Calculations on Si<sub>6</sub>CSn<sub>3</sub>Ge<sub>2</sub> (C2, #5) with WC (remark: doubtful: it includes the strain energy of another functional's geometry) yield a mixing enthalpy with respect to C2 Si<sub>6</sub>CGe<sub>5</sub> and C2 Si<sub>6</sub>CSn<sub>5</sub> of 48.81 meV atom⁻¹.